First-principles data

crystal  symmetry  theory  adsorption energy of Cl by PBE [eV]  adsorption energy of OH by PBE [eV]  adsorption energy of Cl less that of OH by PBE [eV]
(010) Al3SiU surface  Cmmm, orthorhombic  GGA-PBE  -1.68  -1.39  -0.28